Calculated properties

crystal, case, theory, remark, "infrared intensity (per cell, field normal to the surface) [km/mol]"
Ru(0001) with no preadsorbed species, "band of the antisymmetric N-C stretch of CH3 bonded to N (mixed with the rock of CH3 bonded to N; one mode per cell) at the reacting site before the step SiMe3* → SiMe2* + Me* (earlier: SiMe3(NMe2) dissociates at its bond to NMe2), 1.0 nm² surface cell", rev-vdW-DF2, not checked against measurements, 0.0